Computed values

formula & space group & case & method & remark & result \\
\hline
wurtzite Ga$_{0.75}$Sc$_{0.25}$N doped with 8.33% B on the cation sites & - & no applied stress, one SQS realization with cell contents Ga$_{32}$Sc$_{12}$B$_4$N$_{48}$ & LDA & not checked against measurements & static dielectric constant perpendicular to c at fixed strain 11.57; ε$_{zz}$ (static, z ∥ c) at constant strain 13.08 \\
amorphous In-Ga-Zn oxide (In:Ga:Zn = 3:1:2) & - & In atom (bonded to 6 O; to 5 O without the defect; 3.91 Å from the defect) at interstitial H (charge -1; as H on metal; nearest metals Ga at 1.6 Å, In at 2.2 Å, Zn at 3.2 Å, Zn at 3.3 Å and Zn at 3.3 Å) & r²SCAN & not checked against measurements; a learned potential made the glass; usually not the lowest form at this charge; without the cell's charged background, about 0.2 eV higher per unit of positive charge; with the core hole its sign may differ & initial-state In 1s core-level binding energy shift relative to the In average in the defect-free film -0.49 eV; change in the atom's initial-state In 1s binding energy on introducing the defect -0.41 eV \\
amorphous In-Ga-Zn-O (In:Ga:Zn = 5:1:3) & - & O atom (bonded to 1 In, 1 Ga and 2 Zn; 3.82 Å from the defect) at interstitial H (charge -1; as H on metal; nearest metals In at 1.8 Å, Zn at 1.9 Å, In at 2.7 Å, Zn at 2.8 Å and Zn at 3.6 Å) & r²SCAN & not checked against measurements; a learned potential made the glass; usually not the lowest form at this charge; without the cell's charged background, about 0.2 eV higher per unit of positive charge; with the core hole its sign may differ & initial-state O 1s core-level binding energy shift relative to the O average in the defect-free film -0.16 eV; change in the atom's initial-state O 1s binding energy on introducing the defect -0.07 eV \\
GaP & F$\bar{4}$3m, #216 & Sc_Ga at the (111) intrinsic stacking fault, charge state 0 & r²SCAN (VASP) & - & Q$_{Bader}$(Sc), site nearest the fault plane 1.7 e; d$_{min}$(Sc–P) at the site closest to the fault plane 2.520 Å; off-center displacement of Sc at the site closest to the fault plane 0.05 Å; Bader charge of Sc far from the fault 1.7 e; shortest nearest-neighbour distance d(Sc–P) at a site remote from the fault 2.515 Å; off-center displacement of Sc far from the fault 0.01 Å \\
aluminum-doped HfO$_2$ in the polar Pca2_1 phase, Al on 6.25% of cation sites with compensating V_O on 1.56% of O sites & - & +3% biaxial strain relative to the polar phase's (111) plane, lowest-energy orientation for this phase, one Hf$_{30}$Al$_2$O$_{63}$ SQS cell & r²SCAN+rVV10 & not checked against measurements; the best-oriented polar phase is strongly distorted & shortest pseudocubic lattice parameter 5.065 Å; median of the three pseudocubic lattice parameters 5.111 Å; max(a$_{pc}$, b$_{pc}$, c$_{pc}$) 5.221 Å \\
zinc-blende GaAs & F-43m & interstitial Mn & HSE06 & - & nearest-neighbour Mn–As distance, charge state +1 2.40 Å \\
gas-phase dissociative electron attachment e⁻ + Si(OMe)3(OAc) → Si(OMe)2(OAc)⁻ (rearranged) + OCH3 & - & - & ωB97M-V//ωB97X-D3(BJ) & not checked against measurements & thermodynamic energy threshold E$_{thr}$ at 0 K 3.33 eV \\
amorphous InGaZnO4 & - & O atom (bonded to 2 Ga and 1 Zn; 3.30 Å from the defect) at an O vacancy holding one H (charge -1; as H on metal; the missing O was bonded to 2 In, 1 Ga and 1 Zn; nearest metals In at 1.6 Å, In at 2.0 Å, Zn at 2.2 Å, Ga at 3.3 Å and Ga at 3.4 Å) & HSE06 on r²SCAN geometries & such values missed their lab check; a learned potential made the glass; metals trap two of the electrons, and in HSE06 such forms are almost never as stable as charge +1 & C_Q(¹⁷O) 5.69 MHz \\
CoSi$_2$(111) (bare, Si-Co-Si termination) & - & C atom (bonded to 3 H and N; one of 8 alike) of intact adsorbed Hf(NMe2)4, adsorbed at an areal density of 0.91/nm² & r²SCAN ΔSCF on r²SCAN+rVV10 geometries & its lab check passed, but had no case like this & C 1s core-level binding energy relative to E$_F$ (calibrated against one experimental peak) 285.42 eV \\
gas-phase reaction PMe2(OMe) → PMe2 + OMe & - & - & ωB97M-V//PBE0-D3(BJ) & not checked against measurements & DH_298 (bond dissociation enthalpy) 352.3 kJ/mol; reaction Gibbs energy, Δ$_r$G, at T = 298 K and p = 1 bar 303 kJ/mol; reaction Gibbs energy, Δ$_r$G, at T = 500 K and p = 1 bar 269 kJ/mol; reaction Gibbs energy, Δ$_r$G, at T = 700 K and p = 1 bar 234 kJ/mol \\
pristine Pt(111) & - & reaction [C2H4O]H* + MoO2Cl2 → [C2H4O]MoO2Cl* + HCl at a full inhibitor layer of ethanol (bound by EtOH → C2H5O* + ½ H2; 4.2 per nm²), 1.67 nm² supercell, gas pressure 10 Pa & transition-state theory on optB88-vdW//r²SCAN+rVV10 & not checked against measurements; an unconfirmed saddle; the reference layer relaxed to a lower form; the separated products may be too high; with estimated vibrations & log₁₀ of the net reaction rate per surface site (s⁻¹) at 250 °C, side reactions ignored 0.6; log₁₀ of the net reaction rate per surface site (s⁻¹) at 400 °C, side reactions ignored 0.5; log₁₀ of the net reaction rate per surface site (s⁻¹) at 550 °C, side reactions ignored 0.5 \\
monoclinic (P21/c) HfO2 with Gd on 6.25% of the cation sites and F on 3.12% of the anion sites & - & stress-free, one quasi-random Hf30Gd2O62F2 cell & r²SCAN+rVV10 & not checked against measurements & bulk modulus (Voigt–Reuss–Hill average) 184 GPa; shear modulus (Voigt–Reuss–Hill average) 97 GPa \\